Calculated properties

elemental silicon, substitutional In next to substitutional Pt, total magnetization (μB): 1 for q = 0, 0 for q = -1 by DFT-HSE06 (remark: such values missed their lab check) -> emission width at 0 K (electron capture at charge 0) 0.11 eV, emission width at 0 K (hole capture at charge -1) 0.09 eV
4H-carborundum, B-for-C substitution next to a C vacancy, kk configuration on C sites, total magnetic moment 0 μ_B for q = +1 and 1 μ_B for q = 0 by DD-r2SCAN (remark: such values missed their lab check) -> emission width at 0 K (electron capture at charge +1) 0.35 eV, emission width at 0 K (hole capture at charge 0) 0.42 eV
monoclinic hafnium dioxide in P2_1/c, No. 14, W-for-Hf substitution next to an interstitial H atom, μ_tot(q = +2) = 1 μB, μ_tot(q = +1) = 2 μB, q = +1 in a metastable atomic configuration by HISS (remark: the pair isn't bound at some charges; such values missed their lab check) -> emission width at 0 K (electron capture at charge +2) 0.59 eV
alpha-aluminium oxide, interstitial Ta atom, μ_tot(q = -1) = 2 μB, μ_tot(q = -2) = 1 μB, q = -2 in a metastable atomic configuration by DFT-r2SCAN (remark: one charge is never the lowest (negative U); the spin is unsure; such values missed their lab check) -> emission width at 0 K (hole capture at charge -2) 0.65 eV
aluminium nitride, Ca-for-Al substitution next to an Al vacancy, μ_tot(q = -1) = 1 μB, μ_tot(q = -2) = 2 μB, q = -2 in a metastable atomic configuration by DFT-HSE06 (remark: a lower electronic state was found; the pair isn't bound at some charges; such values missed their lab check) -> emission width at 0 K (hole capture at charge -2) 0.60 eV
beta-gallia, Mo-for-Ga substitution, on Ga bonded to 6 O at 2.00 Å on average, magnetization 1 μB per cell at charge +2 and 2 μB per cell at charge +1 by DD-r2SCAN (remark: the host also self-traps holes; such values missed their lab check) -> emission width at 0 K (hole capture at charge +1) 0.55 eV
hafnium zirconate in Pc, No. 7, Fe-for-Hf substitution, total magnetization (μB): 5 for q = +1, 6 for q = 0 by DD-r2SCAN (remark: the same atoms are lower as another defect; the spin is unsure; such values missed their lab check) -> emission width at 0 K (electron capture at charge +1) 0.60 eV
beta-Si3N4 in P63/m, Al on Si's site next to a vacancy of N, on the N site with 3 Si neighbours at a mean 1.73 Å, net spin 0 μB at charge +2 and 1 μB at charge +1 by DFT-HSE06 (remark: one charge is never the lowest (negative U); such values missed their lab check) -> emission width at 0 K (electron capture at charge +2) 0.62 eV